| compound | symmetry | system | functional | remark | result |
|---|---|---|---|---|---|
| 4H-silicon carbide | - | F_C center, k-type C site, M = 1 μB (q = 0), M = 0 μB (q = -1), metastable structure at q = -1 | r2SCAN | one charge would lose its carrier to a band; such values missed their lab check | photoluminescence linewidth at 0 K for recombination of a valence-band hole with the defect in charge state -1 0.44 eV |
| Mo(110)-(2×1) with 0.5 ML of O in threefold hollow sites | - | O atom (bonded to C, and to 2 Mo of the surface) of intact adsorbed EtCOOH, adsorbed at a surface density of 0.89 × 10¹⁴ per cm² | PBEsol ΔSCF on r²SCAN+rVV10 geometries | its lab check passed, but had no case like this | O 1s core-electron binding energy (CEBE) from EF on a scale anchored to one measured line 532.94 eV |
| amorphous Ga2O3 | - | Ga atom (with a share of the trapped electrons; neighbours O at 1.87 and 1.91 Å; H at 1.66 Å; nearest metal Ga at 2.41 Å; 1.66 Å from the defect) at an O vacancy holding one H (charge -1; as H on metal; the missing O was bonded to 4 Ga; nearest metals Ga at 1.9 Å, Ga at 2.1 Å, Ga at 2.2 Å, Ga at 2.3 Å and Ga at 3.2 Å) | r2SCAN | such values missed their lab check; a learned potential made the glass; metals trap two of the electrons, and in HSE06 such forms are almost never as stable as charge +1 | quadrupole interaction constant C_Q of the ⁷¹Ga nucleus -20.6 MHz; η (EFG) 0.84 |
| amorphous HfO2 with 6.7×10¹⁴ OH/cm² | - | (cyclopentadienyl)tris(dimethylamido)hafnium adsorbed on a full inhibitor layer of benzenethiol (bound by PhSH + OH* → C6H5S* + H2O; 4.2 per nm²), less one molecule per cell,, 1.19 nm² supercell, gas pressure 10 Pa | transition-state theory on HSE06-D3(BJ)//r²SCAN+rVV10 | not checked against measurements; one patch of a glass that a learned potential made; with estimated vibrations | log10 θeq of the intact molecule at 250 °C, neglecting reactions -6.8 |
| RuCl(CO)2* → RuCl(CO)* + CO* on Al-terminated RuAl(100) | - | - | harmonic transition-state theory on RPBE//rev-vdW-DF2 | - | log10 of the forward rate constant in s⁻¹ at 200 °C -7.9; log10 of the forward rate constant in s⁻¹ at 300 °C -4.5; log10 of the forward rate constant in s⁻¹ at 400 °C -2.1; log10 of the reverse rate constant in s⁻¹ at 300 °C, per site at unit coverages 4.6 |
| Ru (0001), bare | - | reaction C6H13S* → C6H13* + S* at a full inhibitor layer of hexanethiol (bound by HexSH → C6H13S* + ½ H2; 5.7 per nm²), A = 1.57 nm² per cell | transition-state theory on optB88-vdW//r²SCAN+rVV10 | r2SCAN+rVV10 missed its lab check on layers' densities and losses | kB T² d ln k_fwd/dT at 250 °C 0.63 eV; common logarithm of the forward-reaction rate coefficient in s⁻¹ at 250 °C 7.2; log10 of the site-normalized forward reaction rate in s⁻¹ at 250 °C, treating the reaction as irreversible 7.2 |
| gas-phase reaction [InH2F]2 → 2 InH2F | - | - | a collision-limit estimate on ωB97M-V//PBE0-D3(BJ) | not checked against measurements | log10 of an upper bound on the high-pressure rate constant in s⁻¹ at 200 °C -3.1; log10 of an upper bound on the high-pressure rate constant in s⁻¹ at 300 °C 0.6; log10 of an upper bound on the high-pressure rate constant in s⁻¹ at 400 °C 3.1 |
| HfZrO4 | Pc | W migration by the interstitial mechanism, an ordered alloy, path: the lowest for long-range travel along one line, charge +2 | r2SCAN | a rival form or path lies close; not checked against measurements | migration volume (positive if pressure raises the barrier) -3.6 Å³; strain derivative of the migration barrier for biaxial strain in the (001) plane (tensile positive) 211 meV/%; dE_m/dε (uniaxial stress ∥ [100], tensile ε > 0) 5 meV/% |
| the gas-phase reaction CoF2 + H2 → CoHF + HF | - | - | PBE0-D3(BJ) | not checked against measurements | 298 K reaction enthalpy 94.7 kJ mol⁻¹; ΔS_rxn at 298 K and 1 bar 25 J/(mol K) |
| amorphous In-Ga-Zn-O (In:Ga:Zn = 2:1:1) | - | O atom (bonded to 2 In and 2 Zn; 2.95 Å from the defect) at interstitial H (charge -1; as a hydroxyl; nearest metals Ga at 2.3 Å, Ga at 2.4 Å, Zn at 2.6 Å, Zn at 2.6 Å and Zn at 2.6 Å) | LAK on r²SCAN geometries | such values missed their lab check; a learned potential made the glass; it may ionize in a larger cell; metals trap two of the electrons, and in HSE06 such forms are almost never as stable as charge +1 | nuclear quadrupole coupling constant C_Q of ¹⁷O -1.47 MHz |
| tetragonal HfO2:Ce (P42/nmc, Ce at 6.25% of cations) | - | epitaxially strained to the (001) plane of the polar phase at 0% biaxial strain, in its own lowest-energy orientation, single Hf30Ce2O64 SQS | r²SCAN+rVV10 | - | effective coordination number (ECN) of Ce 7.5; average length of bonds to Ce 2.291 Å; effective coordination number (ECN) of Hf 6.4; average length of bonds to Hf 2.135 Å; effective coordination number (ECN) of O 3.2; average length of bonds to O 2.143 Å |
| InP | F-43m | As on In's site at the coherent twin boundary on (111), a rotation twin, charge 0, relative to its site in the bulk | HSE06 on r²SCAN geometries (VASP) | not checked against measurements | relative energy of the site in a hexagonally stacked layer 1.3 Å from the fault centre towards the anion-terminated face -0.017 eV; site energy at 2.1 Å from the fault center toward the cation face (cubic stacking) -0.050 eV |